Simulation summary

* amorphous InGaZnO4 of low density (5.53 g/cm³), Ga atom (neighbours O at 1.83, 1.87, 1.88 and 2.34 Å; H at 1.69 Å; nearest metal Ga at 2.93 Å; 1.69 Å from the defect) at an O vacancy holding one H (charge +1; as H on metal; the missing O was bonded to 1 In, 1 Ga and 2 Zn; nearest metals Ga at 1.9 Å, Zn at 2.0 Å, In at 2.3 Å, Zn at 2.6 Å and Ga at 3.5 Å): r2SCAN (remark: not checked against measurements; a learned potential made the glass; without the cell's charged background, about 0.2 eV higher per unit of positive charge; with the core hole its sign may differ) initial-state Ga 1s binding energy relative to the average for gallium in the defect-free film 0.58 eV, initial-state Ga 1s core-level binding energy shift relative to the same atom in the defect-free structure 0.56 eV